WC run on Zr₅Ge₃ in P6₃/mcm, ε_[0001] = +2%, uniaxial finished: density of states within about 0.4 eV of the Fermi level = 0.548 states/eV per atom
PBE run on HfVN₂ in P4/mmm (remark: not the ground state) finished: net moment = 0.38 μB per atom